Q: What does DFT-LDA give for In-Y codoped zincblende AlN with 8.33% and 8.33% of the cations replaced, respectively (fully relaxed, single Al40In4Y4N48 SQS) (remark: not checked against measurements)?
A: The energy relative to the wurtzite phase is 48.7 meV per formula unit.

Task: estimate the DFT-LDA result for layered hexagonal AlN alloyed with Ga and Lu (8.33% and 8.33% of the cation sublattice, respectively), flat layers imposed (fully relaxed, single Al40Ga4Lu4N48 SQS) (remark: not checked against measurements).
Answer: energy relative to the wurtzite phase 197.0 meV per formula unit

Q: What does DFT (PBEsol) give for layered hexagonal (held flat) AlN with Ca on 4.17% of the cation sites and Sn on 4.17% of the cation sites (stress-free, one quasi-random Al44Ca2Sn2N48 cell) (remark: not checked against measurements)?
A: The energy relative to the wurtzite phase is 197.2 meV per formula unit.

Task: estimate the HSE06 on r²SCAN+rVV10 geometries result for rock salt ZnO with S on 8.33% of the anion sites (Zn48O44S4 supercell, zero stress) (remark: the same calculation in r2SCAN+rVV10 missed its lab check).
Answer: energy relative to the wurtzite phase 332.7 meV per formula unit

Task: estimate the r2SCAN meta-GGA result for (Ti, C)-codoped rock-salt Al0.75Sc0.25N with 8.33% of the cations replaced by Ti and 8.33% of the anions by C (fully relaxed, single Al32Sc12Ti4C4N44 SQS) (remark: the same calculation in r2SCAN+rVV10 missed its lab check).
Answer: energy relative to the wurtzite phase 163.2 meV per formula unit

Task: estimate the DFT-LDA result for layered hexagonal (held flat) AlN with Mg on 25% of the cation sites and Hf on 25% of the cation sites, with the dopants confined to every second basal plane (Al24Mg12Hf12N48 supercell, zero stress) (remark: not checked against measurements).
Answer: energy relative to the wurtzite phase 21.5 meV per formula unit

Task: estimate the r2SCAN meta-GGA result for NaCl-type AlN with 25% Mg and 25% Sn substitution on the cation sublattice (fully relaxed, single Al24Mg12Sn12N48 SQS) (remark: the same calculation in r2SCAN+rVV10 missed its lab check).
Answer: energy relative to the wurtzite phase 277.7 meV per formula unit

Q: What does r²SCAN+rVV10 give for zinc-blende-type Zn0.67Mg0.33O alloyed with Ca at a cation fraction of 8.33% (fully relaxed, single Zn28Mg16Ca4O48 SQS) (remark: not checked against measurements)?
A: The energy relative to the wurtzite phase is 31.6 meV per formula unit.